Simulation summary

At the scalar-relativistic LDA level, a pair of neutral Lu and Bi atoms in vacuum (lowest electronic state found, head-on collision, by centre-of-mass energy) (remark: not checked against measurements; lacks spin-orbit coupling, which matters here) shows a closest-approach distance at 1 eV of 2.063 angstrom, a closest-approach distance at 3 eV of 1.980 angstrom, a closest-approach distance at 10 eV of 1.804 angstrom, a closest-approach distance at 30 eV of 1.571 angstrom and a closest-approach distance at 100 eV of 1.285 angstrom.
According to LAK + Boltzmann transport with a constant mean free path, LuSi (Cmcm) (r2SCAN structure, axes c < a < b) (remark: not checked against measurements) has a transverse orbital magnetoresistance ratio averaged over three axes for field times mean free path of 100 T nm of 0.61 %, a transverse orbital magnetoresistance ratio averaged over three axes for field times mean free path of 1000 T nm of 29 %, a longitudinal orbital MR (three-axis average, field × mean free path = 100 T nm) of 0.32 % and a longitudinal orbital MR (three-axis average, field × mean free path = 1000 T nm) of 15 %.
At the LAK on r²SCAN geometries level, Si3Ge in the P-4m2 structure with 6.25% substitution of Ge by B (7.5×10²⁰ cm⁻³) (ordered alloy, periodic array of neutral dopants, at the undoped r2SCAN lattice, no spin-orbit coupling) (remark: not checked against measurements) shows a hole–dopant scattering potential (rms matrix element × cell volume) for states 0.57 Å⁻¹ apart and 0.32 eV from the band edge of 37 eV Å³.
At the LAK on r²SCAN geometries level, a Zn atom (bonded to 4 O at 1.95 to 2.12 Å) in a-In-Zn-O (cation ratio In:Zn = 1:1) (defect-free, quenched sample 1) (remark: such values missed their lab check; a learned potential made the glass; the sign means little, as η is near 1) shows a ⁶⁷Zn quadrupolar coupling constant C_Q of 19.8 MHz.
At the scalar-relativistic CCSD(T) level, an isolated pair of neutral O and V atoms (lowest electronic state found, head-on collision, by centre-of-mass energy) (remark: not checked against measurements) shows a closest-approach distance at 1 eV of 1.197 angstrom, a closest-approach distance at 3 eV of 1.161 angstrom, a closest-approach distance at 10 eV of 1.068 angstrom, a closest-approach distance at 30 eV of 0.921 angstrom, a closest-approach distance at 100 eV of 0.727 angstrom and a closest-approach distance at 300 eV of 0.555 angstrom.
According to ωB97M(2)//PBE0-D3(BJ), the gas-phase reaction PH2(CF3) → PH2 + CF3 has a BDE_298 of 307.6 kJ mol⁻¹.
According to r²SCAN+rVV10, a C atom (in C14H17Ru; bonded to 3 H and C; 3.3 Å above the adsorbate-free surface's top heavy atom) of reacted Ru(EtCp)2 (split into C14H17Ru (on Ir) and H (on Ir)) on clean Ir(111) surface (coverage 0.98 per nm²) (remark: other products may be lower) has a d_min(C–H) of 1.09 angstrom, a maximum C–H bond length of 1.10 angstrom and an internuclear distance of the carbon-carbon bond of 1.52 angstrom.
At the r2SCAN level, O vacancy near the amorphous SiO2/amorphous InGaZnO4 interface (5.6 Å into the amorphous SiO2 from interface 1, at a site bonded to 2 Si) (remark: one site in one model; not converged with the cell's size; the same calculation in HSE06 missed its lab check) shows a Hubbard U of the defect level, U_eff, with q = +1 as the middle charge state of 0.42 eV.
According to r2SCAN, amorphous InGaZnO4 (quenching rate = 3 K/ps) containing one interstitial N2 molecule (mean over sites beside voids, Fermi level at the conduction band minimum, against N2 gas) (remark: a learned potential made the glass; not checked against measurements; without dispersion) has an E_f (q = 0) of 1.01 eV.
At the HSE06 on r²SCAN geometries level, heavily doped InAs (F-43m) with 3.7% substitution of As by Se ([Se] = 6.6×10²⁰ cm⁻³) (periodic array of neutral dopants, at the undoped r2SCAN+rVV10 lattice, no spin-orbit coupling) (remark: not checked against measurements; the sampled k-points may miss some valleys) shows a Fermi level relative to the conduction band minimum of 1.417 eV.
At the rev-vdW-DF2 level, CH3CH(CH)NCHCNC(CH2)CH2 adsorbed on the Ni(111) surface (remark: this method missed its lab check) shows a formation energy relative to CH4(g), NH3(g) and H2(g) of 8.37 eV.
According to a mean-field microkinetic model on optB88-vdW//rev-vdW-DF2 (worse than guessing on published processes), thermal ALD of Al3Ti on Al-terminated Al3Ti(110) using Ti(N(CH3)2)4 followed by AlI3 and then H2 (doses: 10 Pa for 2 s then 100 Pa for 10 s then 100 Pa for 10 s, with 5 s purges) (remark: this model missed its lab check; the model has no sink for the precursor's carbon, so any that stays limits growth; saturation is unsure, as dense layers rebuild the surface; no growth of Al3Ti, with solid TiC favoured; that may be false, as this functional puts deposition too far uphill) has a net Al growth per cycle at 100 °C of 0.00 atoms/nm² and a net Ti growth per cycle at 100 °C of 0.00 atoms/nm².